First-principles data

Task: estimate the LAK result for K2Na2H4SeS3 (Cm).
Answer: average electron effective mass 0.38 m_e

Task: estimate the DFT-PBE result for ordered Sn₀.₂₅Ge₀.₇₅Se₀.₂₅Te₀.₇₅ (Cm) (+2% equibiaxial strain in (001), other strain components zero) (remark: doubtful).
Answer: average electron effective mass 0.22 m_e

Q: What does DFT-PBEsol give for a two-dimensional structure of ordered Hf₀.₅Ti₀.₅S₃ (biaxially strained in plane by -1%)?
A: The average electron effective mass is 0.48 m_e.

Task: estimate the PBE+D3(BJ) result for Janus SnSSe (P3m1) ([112̄0] axis strained by +3.6%, remaining dimensions unchanged).
Answer: average electron effective mass 0.34 m_e

Q: What does DFT-r2SCAN give for Zn₃S₂Se (Cm) (-0.8% strain applied along the [100] axis)?
A: The average electron effective mass is 0.18 m_e.

Q: What does DFT-r2SCAN give for LuAlO3 (Imma)?
A: The average electron effective mass is 0.68 m_e.

Q: What does DFT (LDA) give for potassium lithium palladium bromide (KLiPdBr₄) (Pmmm)?
A: The average electron effective mass is 0.57 m_e.

Task: estimate the r2SCAN+D3(BJ) result for lanthanum yttrium aluminum oxide (LaYAl₂O₆) (Imm2).
Answer: average electron effective mass 0.78 m_e

Task: estimate the DFT-r2SCAN result for BaHfO₂S (P4/mmm) (in the PbHfO₂S lattice).
Answer: average electron effective mass 0.41 m_e

Q: What does DFT-PBE give for cubic barium zirconate?
A: The average electron effective mass is 0.50 m_e.

Task: estimate the vdW-DF-C09 result for ordered CaSn₀.₅Ge₀.₅F₄ (P4mm).
Answer: average electron effective mass 0.73 m_e

Task: estimate the LDA+U result for zinc chromite (I4₁/amd).
Answer: average electron effective mass 0.82 m_e